DFT results

[transition-state theory on HSE06-D3(BJ)//r2SCAN+rVV10] amorphous HfO2 with 6.7 F per nm², ligand transfer F* + Al(CH3)3 → CH3* + AlF(CH3)2, which hands CH3 to a top Hf atom (originally bonded to 5 F and 1 O), 1.19 nm² cell (remark: r2SCAN+rVV10 missed its lab check on barriers; a higher saddle may lie on the way; a lower path may exist; one patch of a glass that a learned potential made; the products lie above the transition state; the surface is metastable, as it has a lower form): log10 of the rate of crossing the barrier in s⁻¹ (from the gas at 1 Torr, per free site, 150 °C) = 4.5, log10 of the rate of crossing the barrier in s⁻¹ (from the gas at 1 Torr, per free site, 250 °C) = 3.3, log10 of the rate of crossing the barrier in s⁻¹ (from the gas at 1 Torr, per free site, 350 °C) = 2.5, log10 of the rate constant of crossing the barrier in s⁻¹ (from the adsorbed state, 150 °C) = 4.9, log10 of the rate constant of crossing the barrier in s⁻¹ (from the adsorbed state, 250 °C) = 6.3, log10 of the rate constant of crossing the barrier in s⁻¹ (from the adsorbed state, 350 °C) = 7.2
[RPBE//rev-vdW-DF2] the reaction CHNH2* → NH2* + CH* on Si-terminated hexagonal MoSi2(10-11): activation barrier from the adsorbed reactant = 0.75 eV
[r2SCAN] amorphous InGaZnO4 of low density (5.24 g/cm³), O atom (bonded to 2 In and 1 Ga; 3.20 Å from the defect) at an O vacancy (charge +2; the missing O was bonded to 1 Ga and 2 Zn; nearest metals Zn at 1.9 Å, Zn at 2.0 Å, Ga at 2.2 Å, Zn at 3.3 Å and Ga at 3.5 Å) (remark: not checked against measurements; a learned potential made the glass; without the cell's charged background, about 0.2 eV higher per unit of positive charge; with the core hole its sign may differ): initial-state O 1s binding-energy shift (relative to its element's mean in the defect-free film) = -0.17 eV, initial-state O 1s binding-energy shift (relative to the same atom without the defect) = 0.27 eV
[PBE0-D3(BJ)/SMD//B3LYP-D4 with 12 explicit outer waters] aqueous H⁺ dissociation ([AgCl(H2O)3] = [AgCl(OH)]⁻ + 2 H2O + H⁺) (remark: the same calculation in ωB97M-V/SMD missed its lab check; the method's mean absolute error on like measurements is 2.2 log units): pKa at 25 °C = 8.6
[HSE06] magnesium oxide (MgO), point defect O_i, lowest-energy configuration for each charge state (remark: the supercell may bias an open shell's anisotropy; not checked against measurements): transition level above the valence band top at a hydrostatic volume change of -1.5% (+1/0) = 0.576 eV, transition level above the valence band top at a hydrostatic volume change of +1.5% (+1/0) = 0.565 eV, transition level above the valence band top at -2% biaxial strain in the (001) plane in the most favourable orientation (+1/0) = 0.546 eV, transition level above the valence band top at +2% biaxial strain in the (001) plane in the most favourable orientation (+1/0) = 0.581 eV, transition level above the valence band top at -1% strain under uniaxial stress along [110] in the most favourable orientation (+1/0) = 0.534 eV, transition level above the valence band top at +1% strain under uniaxial stress along [110] in the most favourable orientation (+1/0) = 0.514 eV
[LC-ωPBE-D3(BJ)/SMD//B3LYP-D4] Si–Ge bond oxidation by peracetic acid in water (SiF3–GeH3 cluster model of SiGe), 3 additional explicit water molecules, 1 M etchant, stepwise oxidation, alternative to the lowest pathway found (remark: this method missed its lab check; ωB97M-V's barriers for Ge and SiGe are far above those from measured etch rates): Gibbs energy barrier at 25 °C (largest rise from the reactants or any minimum reached first) = 64.7 kJ/mol
[HSE06] vanadium on Mo's site beside an adatom of H in free-standing monolayer 2H-MoTe2 (remark: the same atoms are lower as another defect; such sites, shapes and spins missed their lab check): distance from the H atom to its nearest neighbour, Te (charge -1) = 1.68 Å, height of the H atom above the sheet's outer atomic plane (charge -1) = 1.36 Å, Bader charge of the H atom (charge -1) = -0.21 e, distance from the V atom to its nearest neighbour, Te (charge -2) = 2.69 Å, Bader charge of the V atom (charge -2) = 1.09 e, distance from the H atom to its nearest neighbour, Te (charge -2) = 1.69 Å
[ωB97X-D3(BJ)] gaseous P(SH)2, name: bis(sulfanyl)phosphorus: P-S distance (center to ligand) = 2.091 Å, S-P-S angle = 94 degrees
[scalar-relativistic CCSD(T)] an isolated pair of neutral Zn and I atoms, lowest electronic state found, classical scattering by the repulsive part of the potential, by centre-of-mass energy (remark: not checked against measurements): momentum-transfer cross section (at 100 eV) = 4.50 Å², momentum-transfer cross section (at 300 eV) = 2.88 Å²
[HISS] N_O defect in a-In-Zn-O (In/Zn = 2/1), at an O site originally bonded to Zn at 1.87 Å, In at 2.04 Å, Zn at 2.05 Å (remark: a learned potential made the glass; not checked against measurements, and a related check on crystals missed; one site in one model): reaction energy of filling the O vacancy (negative if favourable) (from ½N2, charge 0 when empty and -1 when filled, Fermi level at the conduction band minimum) = 1.47 eV, reaction energy of filling the O vacancy (negative if favourable) (from ½N2, charge +2 when empty and -1 when filled, Fermi level at the conduction band minimum) = -0.20 eV
[CCSD(T) with measured sublimation enthalpies and rev-vdW-DF2's formation energy of the solid] reaction Ta(CH3)3Cl2(g) + 2 SiH3N(CH3)2(g) → TaSi2(s) + 2 CH3NCH2(g) + 3/2 H2(g) + 3 CH4(g) + 2 HCl(g): reaction enthalpy at 298 K = -0.23 eV
[r2SCAN] fluorine interstitial defect in amorphous In-Ga-Zn oxide of metal composition In:Ga:Zn = 4:2:3, site of a threefold-coordinated fluoride anion at charge -1, F bound to In at 2.23 and 2.25 Å and Zn at 2.49 Å, E_F at the bottom of the conduction band, ½F2 reference (remark: a learned potential made the glass; not checked against measurements; one site in one model): formation energy (charge -1) = -2.50 eV
[rev-vdW-DF2] H2S on unpassivated, bare Re(0001), coverage 0.95 per nm², reacted: split into S (on Re) and 2 × H (on Re), 2 S-H bonds opened (remark: the same calculation in r2SCAN+rVV10 missed its lab check; other products may be lower): reactive adsorption energy from the gas (negative if exothermic) = -3.99 eV
[B2GP-PLYP-D3(BJ)//ωB97X-D3(BJ)] gas-phase dissociative electron attachment e⁻ + GeH3(NHtBu) → GeH3⁻ + NHtBu (remark: not checked against measurements): thermochemical threshold energy at 0 K = 1.83 eV
[PBEsol + Boltzmann transport] CrB-type WB (remark: the same calculation in r2SCAN missed its lab check): phonon-limited resistivity at 295 K (along a) = 15.9 μΩ cm, phonon-limited resistivity at 295 K (along b) = 12.1 μΩ cm, phonon-limited resistivity at 295 K (along c) = 11.5 μΩ cm, phonon-limited resistivity at 295 K (averaged over directions) = 12.9 μΩ cm
[RPBE] a single Mo adatom on Co(0001) under 1.5% of biaxial compression (remark: not checked against measurements): hopping diffusion barrier in the easiest direction = 0.294 eV
[PBEsol on r2SCAN+rVV10 geometries] wurtzite Al0.67Sc0.33N (0001) film sandwiched between short-circuited SrO-terminated SrNbO3(001) electrodes, 8 cation planes thick, ordered alloy with zigzag chains of the rarer cation, cubic perovskite SrNbO3 strained to fit the film, abrupt single-domain model (remark: the same calculation in HSE06 missed its lab check; an electrode reconstructed; carriers spilled into the film in r2SCAN+rVV10, so barriers and fields reflect a pinned band edge, not the interface): electron barrier (interface that the polarization points away from) = 1.13 eV, electron barrier (interface that the polarization points toward) = -0.96 eV, hole barrier (interface that the polarization points away from) = 0.80 eV, hole barrier (interface that the polarization points toward) = 2.88 eV
[CCSD(T)//ωB97X-D3(BJ)] the gas-phase dissociative electron attachment e⁻ + SnH3(vinyl) → SnH3⁻ + C2H3 (remark: not checked against measurements): thermochemical threshold energy at 0 K = 1.35 eV
[HSE06] Si, point defect Ti_Si, lowest-energy configuration for each charge state: relaxation volume (charge -1, Fermi level at the valence band top) = 10.2 Å³, relaxation volume (charge -1, Fermi level at the conduction band bottom) = 13.0 Å³, slope of the formation energy with tensile biaxial strain in the (001) plane (charge -1, Fermi level at the valence band top, minimum over orientations) = -95 meV/%, slope of the formation energy with tensile biaxial strain in the (001) plane (charge -1, Fermi level at the valence band top, maximum over orientations) = -46 meV/%, slope of the formation energy with tensile strain under uniaxial stress along [110] (charge -1, Fermi level at the valence band top, minimum over orientations) = -44 meV/%, slope of the formation energy with tensile strain under uniaxial stress along [110] (charge -1, Fermi level at the valence band top, maximum over orientations) = -21 meV/%
[r2SCAN+rVV10] lone Rh atom on a free-standing graphene membrane with a 21.8° tilt grain boundary consisting of pentagons and heptagons, where the adatom comes to rest (remark: this method missed its lab check): distance from the sheet's mid-plane = 1.81 Å
[r2SCAN+rVV10] pristine rutile SnO2(110), surface O atom (bonded to 2 Sn, and to Mo of the adsorbate; level with the adsorbate-free surface's top heavy atom) beside the adsorbed product of the step MoO2Cl2 → MoO2Cl* + Cl*, coverage 0.78 × 10¹⁴ cm⁻² (remark: the product may have lower forms): shortest bond length O-Sn = 2.08 Å, longest bond length O-Sn = 2.26 Å, bond length O-Mo (to the adsorbate) = 2.08 Å
[r2SCAN on HSE06 geometries] β-Si3N4 (space group P63/m), O_i–H_i complex, charge 0, spin 1/2, about C1 symmetry, nucleus: Si with 4 N at 1.72 to 1.74 Å, 3.04 Å from the atom with the most spin (remark: this charge is never the stable one; the isotropic part lacks core polarization): isotropic ²⁹Si hyperfine coupling a = 2.78 MHz, axial ²⁹Si hyperfine coupling b (A∥ = a + 2b) = -0.41 MHz
[rev-vdW-DF2] H2 adsorbed on Ru(0001) precovered with 2.9 tmm per nm², 1.02 nm² cell, tmm: trimethylenemethane (remark: an adsorbed state may be short-lived): net Bader charge on the adsorbate = -0.06 e, work function change on adsorption = 0.00 eV, highest harmonic wavenumber of the adsorbate = 2283 cm-1
[PBE0-D3(BJ)//ωB97X-D3(BJ)] reaction W(CO)3(NH3)(g) + e⁻ → W(CO)2(NH3)⁻(g) + CO⁺(g) + e⁻ (remark: not checked against measurements): thermochemical threshold energy at 0 K = 16.23 eV
[rev-vdW-DF2//r2SCAN+rVV10] di-sec-butylamine adsorbed on α-cristobalite SiO2(101) with 4.9 single silanols per nm², molecular adsorption, coverage 0.61 nm⁻² (remark: the same calculation in r2SCAN+rVV10 missed its lab check): adsorption energy (negative if bound) = -1.05 eV
[r2SCAN+rVV10] NH2-terminated AlN(0001) with NH3 replacing NH2 on one in four of the top Al atoms, Cl atom (bonded to Mo; one of 2 alike) of intact adsorbed MoO2Cl2, coverage 1.00 × 10¹⁴ cm⁻² (remark: the slab has an unscreened polarization field): bond length Cl-Mo = 2.29 Å, height above the adsorbate-free surface's top heavy atom = 4.8 Å
[dielectric-dependent range-separated hybrid r2SCAN] substitutional Ti on the S site in freestanding 2H-MoS2 monolayer: most stable charge with Fermi level in mid gap = 0.00 e, highest stable charge = 1 e, lowest stable charge = -1 e
[r2SCAN with a full core hole] amorphous In-Ga-Zn oxide (In:Ga:Zn = 3:1:2), O atom (neighbours Zn at 1.97 Å (which has 4 O), In at 2.10 Å (6 O), In at 2.25 Å (6 O), In at 2.60 Å (6 O)), defect-free, quenched sample 3, 1 eV broadening, energy scale calibrated to ZnO's measured peak (remark: such values missed their lab check; a learned potential made the glass): onset of the O K-edge absorption (where the cross-section reaches 0.25 Mb) = 531.15 eV, centroid of the O K-edge absorption (over 528 to 548 eV) = 538.16 eV, peak energy of the O K-edge absorption (1st of 2 peaks) = 533.1 eV, peak energy of the O K-edge absorption (2nd of 2 peaks) = 537.5 eV
[r2SCAN+rVV10] Pt(001)/P4mm-PbTiO3(001)/Pt(001) junction in short circuit, 17 cation planes thick, ending in PbO, fcc Pt strained to fit the film, abrupt single-domain model, with La in place of all the outermost cations at its top interface, polarized away from the top interface, planes counted from the interface that the polarization points away from (remark: not checked against measurements): density of states at the Fermi level in cation plane 13 = 0.00029 per eV per cation, density of states at the Fermi level in cation plane 14 = 0.00050 per eV per cation, density of states at the Fermi level in cation plane 15 = 0.0037 per eV per cation, density of states at the Fermi level in cation plane 16 = 0.013 per eV per cation, density of states at the Fermi level in cation plane 17 = 0.067 per eV per cation
[ωB97M-V//ωB97X-D3(BJ)] gas-phase dissociation n-Si4H10 → Si2H5 + Si2H5, parent molecule: tetrasilane (remark: not checked against measurements): bond dissociation energy at 0 K = 3.18 eV
[rev-vdW-DF2] atomic C on the stepped Mo(321) surface, 1.8 C atoms/nm², most stable site: height of C above the clean surface's top atoms = 0.07 Å, distance from C to the nearest Mo = 2.07 Å, Bader charge of C = -1.13 e
[r2SCAN-D4//ωB97X-D3(BJ)] gaseous YF2, name: yttrium difluoride (remark: not checked against measurements): vertical ionization energy = 6.52 eV, vertical electron affinity = 0.96 eV, adiabatic electron affinity = 0.98 eV, anion vertical detachment energy = 1.03 eV